DFT results

YCeP2 (R-3m, no. 166) by DFT (r2SCAN) -> reflectivity (450 nm) 35 %, reflectivity (550 nm) 36 %, reflectivity (633 nm) 40 %, reflectivity (650 nm) 40 %
Tl5Mg4Rb (P4/mmm, no. 123) by DFT (r2SCAN) -> reflectivity (450 nm) 59 %, reflectivity (550 nm) 65 %, reflectivity (633 nm) 88 %, reflectivity (650 nm) 88 %
GaSr (Pnma, no. 62) by DFT (r2SCAN) -> reflectivity (450 nm) 41 %, reflectivity (550 nm) 49 %, reflectivity (633 nm) 48 %, reflectivity (650 nm) 47 %
CaLaPt2 (Fm-3m) by DFT (r2SCAN) -> reflectivity (450 nm) 43 %, reflectivity (550 nm) 53 %, reflectivity (633 nm) 53 %, reflectivity (650 nm) 53 %
ZnBiSr2O5 (Cmc21, no. 36) by DFT (r2SCAN) -> reflectivity (450 nm) 16 %, reflectivity (550 nm) 14 %, reflectivity (633 nm) 15 %, reflectivity (650 nm) 15 %
La6CS5 (C2/m, no. 12) by DFT (r2SCAN) -> reflectivity (450 nm) 16 %, reflectivity (550 nm) 14 %, reflectivity (633 nm) 18 %, reflectivity (650 nm) 19 %
Al9AgSc2 (P4/mmm, no. 123) by DFT (r2SCAN) -> reflectivity (450 nm) 68 %, reflectivity (550 nm) 69 %, reflectivity (633 nm) 69 %, reflectivity (650 nm) 68 %
IrMo2B2 (P4/mbm, no. 127) by DFT (r2SCAN) -> reflectivity (450 nm) 57 %, reflectivity (550 nm) 54 %, reflectivity (633 nm) 54 %, reflectivity (650 nm) 55 %